Calculated properties

| Compound | Space group | Functional | Remark | Formation enthalpy [eV atom⁻¹] | experiment |
|---|---|---|---|---|---|
| Ag2PdSn | Amm2 | SG4 | - | -0.08 | - |
| SrMg2PtGa | I4mm | DFT-HSE06 | doubtful: it includes the strain energy of another functional's geometry | -0.60 | - |
| AgCuAl2Te4 | I-42m | DFT (LDA) | - | -0.29 | - |
| HfZr3W4N4 | I4mm | DFT-PBEsol | - | -1.21 | - |
| Ba2LaTaS6 | R-3 | MACE-MPA-0+D3(BJ) (machine-learned potential) | - | -1.83 | - |
| NbAg4 | I4/m | DFT-HSE06 | - | 0.39 | - |
| LaFCl2 | P63/mmc | r2SCAN+D3(BJ) | - | -3.39 | - |
| Hg8S3SeTe4 | P3m1 | DFT (LDA) | doubtful: it includes the strain energy of another functional's geometry | -0.15 | - |
| Sn9C | R3m | DFT (LDA) | - | 0.39 | - |
| HfNb2 | P-6m2 | rev-vdW-DF2 | - | 0.23 | - |
| LiCdP | P63mc | DFT (LDA) | doubtful: it includes the strain energy of another functional's geometry | -0.42 | - |
| ordered Mo2Si0.75Ge0.25 | P422 | PET-MAD-S 1.6 (machine-learned potential) | - | -0.24 | - |
| CaY2SnN | P4/mmm | vdW-DF3-opt2 | - | -1.19 | - |
| Mo2Ag2Cu | I4mm | DFT-r2SCAN | - | 0.43 | - |
| In2Al5P4As3 | R3m | DFT-PBEsol | - | -0.39 | - |
| LaPtO4 | P-1 | DFT-PBEsol | - | -1.57 | - |
| MgSc2SnO6 | R3 | r2SCAN+D3(BJ)-ATM | doubtful: it includes the strain energy of another functional's geometry | -3.09 | - |
| CdSiP2 | I-42d | DFT-PBEsol | - | -0.21 | formation enthalpy = -108.8 kJ/mol |
| LaBiInS4Cl | Cm | DFT-r2SCAN | - | -1.36 | - |
| TeSe3O12 | P2 | DFT-PBEsol | - | -0.49 | - |
| PbGe2SeTe2 | P3m1 | rVV10 | - | -0.25 | - |
| Sc2Pd2Zn | Immm | r2SCAN+rVV10 | doubtful: it includes the strain energy of another functional's geometry | -0.76 | - |
| PbMg3TeSSe2 | Cm | PBEsol+SOC | doubtful: it includes the strain energy of another functional's geometry | -0.89 | - |
| Ca2ZnTe2S | Immm | WC | - | -1.29 | - |
| Mn2GaB6 | R-3m | DFT-r2SCAN | - | 0.02 | - |
| ZrPtS3Te | P3m1 | DFT-r2SCAN | doubtful: it includes the strain energy of another functional's geometry | -1.10 | - |
| CsRb2NaF4 | Imm2 | SG4 | doubtful: it includes the strain energy of another functional's geometry | -2.51 | - |
| Li2InAlSe4 | I-4 | PET-OMAD-S+D3(BJ) (machine-learned potential) | - | -0.91 | - |
| NaIrS2 | R-3m | DFT (LDA) | - | -0.82 | - |
| TiSi2C3 | P3m1 | RPA@r2SCAN | - | -0.17 | - |
| PbSi2Ge2 | Cm | DFT (LDA) | doubtful: it includes the strain energy of another functional's geometry | 0.19 | - |
| Ag2HgSnSTe3 | Cm | PET-OMat-S (machine-learned potential) | - | -0.17 | - |